- (1 0 0) Cd$_{4}$HgS$_{4}$Te surface (Imm2, orthorhombic), 4.2 Å thin film: r2SCAN surface formation energy 0.30 J/m²
- Li$_{2}$InGaS$_{4}$ (I$\bar{4}$, tetragonal): SevenNet-0 (machine-learned potential) volume 21.9 A^3/atom
- WMoS2Se2, N substituting for S (next to 2 Mo and 1 W) in a sheet, 1 in 12: r2SCAN+rVV10 (remark: doubtful) ionisation energy 5.13 eV
- MgSn$_{3}$Zn$_{2}$O$_{6}$ (Cm, monoclinic), neutral magnesium antisite on the zinc site (site 1 of 2), 24-atom host supercell: rVV10 calculated largest E$_{g}$ near the Fermi energy 1.559 eV, calculated HOMO-LUMO gap 1.559 eV
- Sc$_{6}$ZrSe$_{8}$ (I4/mmm, tetragonal), tellurium substitutional on selenium (6-fold site), 1 in every 16 substituted: PBEsol substitution energy E$_{sub}$ 1.41 eV
- ZrIrPtZn (I-4m2), Nb substituting for Zr, 1 in 8: r2SCAN length of lattice vector a 4.117 Å, unit-cell edge length c 7.461 Å, ⟨d$_{NN}$⟩ (dopant site, 12-fold coordination) 2.789 Å, volume change per atom -0.670 %
- CaWO4 (P2/c), (010) surface, 5.8 Å film: HSE06 average distance from each atom to its closest neighbor 1.865 Å, separation of the film's two opposite outermost atomic planes 4.625 Å, minimum distance between any two atoms 1.747 Å
- Sc$_{3}$Ru$_{2}$Ir, thin film exposing the (10$\bar{1}$0) face, ~8 Å slab cut parallel to {211} of the cubic parent structure, with Co occupying the outermost Ir sites: PBEsol N(E) within ~0.2 eV of E$_{F}$ 0.810 states/eV per atom, spin polarisation in the vicinity of the Fermi level -18.17 %, largest local spin magnetic moment μ$_{spin}$ 0.603 μB
- SrCaNi4Sn2 (P-6m2): TM (remark: doubtful: it includes the strain energy of another functional's geometry) ΔH$_{f}$ -0.31 eV/atom
- Sc$_{2}$HfIr$_{9}$ (P4/mmm, tetragonal), platinum substitutional on iridium (site 1 of 4), 1 in every 18 substituted: HSE06 (remark: doubtful: it includes the strain energy of another functional's geometry) substitution energy E$_{sub}$ -0.49 eV
- Ba$_{3}$AlSn$_{2}$O$_{9}$ (P$\bar{3}$m1, trigonal), neutral aluminum interstitial, 30 atoms per supercell, pure elements as reference: r2SCAN+rVV10 formation energy E$_{f}$ -2.49 eV
- TaNi5 (Cmmm): r2SCAN length of lattice vector a 3.594 Å, lattice constant b 10.61 Å, unit-cell edge length c 3.616 Å
- (1 0 0) LaBi$_{2}$Sb$_{2}$ surface (Cmcm, orthorhombic), 4.5 Å thin film: PBEsol N(E) within ~0.2 eV of E$_{F}$ 0.338 states/eV per atom
- (1 1 0) GaAl$_{2}$P$_{3}$ surface (C222$_{1}$, orthorhombic), 5.2 Å thin film: PBEsol electron affinity (EA) 4.26 eV
- (1 1 0) Fr$_{2}$NbBr$_{6}$ surface (Fm$\bar{3}$m, cubic), 15.2 Å thin film: HISS N(E) within ~0.2 eV of E$_{F}$ 0.580 states/eV per atom
- (1 0 1) Ir$_{3}$Ge surface (I4/mcm, tetragonal), 6.6 Å thin film: HSE06 electron work function 4.91 eV
- Sr2TeI2 (C2/m): MACE-MPA-0+D3(BJ) (machine-learned potential) volume 40.7 A^3/atom
- Hf$_{3}$Zr$_{2}$S$_{8}$Te$_{2}$ (Cm, monoclinic): HSE06+D3 calculated direct band gap 0.771 eV
- HfPdSi (P2$_{1}$/m, monoclinic), neutral silicon-site vacancy (next to 6 Hf and 3 Pd), 36-atom host supercell: HISS N(E) within ~0.4 eV of E$_{F}$ 0.260 states/eV per atom
- (1 0 0) AlBN$_{2}$ surface (P$\bar{4}$m2, tetragonal), 9.8 Å thin film: HSE06 ionisation energy 6.34 eV
- Sc$_{3}$AlGe$_{2}$Se$_{2}$ (I4/mmm, tetragonal): r2SCAN N(E) within ~0.4 eV of E$_{F}$ 0.263 states/eV per atom, isotropic shear modulus μ (Hill approximation) 49.11 GPa, modulus of elasticity (Hill average) 122.5 GPa, mixing energy relative to Sc$_{2}$GeSe and Al$_{2}$GeSe in the P4/mmm structure 47.69 meV/atom, VRH Poisson's ratio 0.247, longitudinal wave velocity of the polycrystalline aggregate 5.576 km s⁻¹
- MoAl2 (Cmcm), neutral O interstitial, 36-atom cell: HSE06 N(E) within ~0.4 eV of E$_{F}$ 0.201 states/eV per atom
- W$_{2}$Se$_{3}$Te (P$\bar{6}$m2, hexagonal), neutral tellurium antisite on the selenium site (site 1 of 3), 36 atoms per supercell, pure elements as reference: r2SCAN+rVV10 formation energy E$_{f}$ 0.83 eV
- HfZrTaSe$_{6}$, neutral tantalum antisite on the hafnium site in a sheet, 36-atom host supercell: r2SCAN-L electron work function 5.03 eV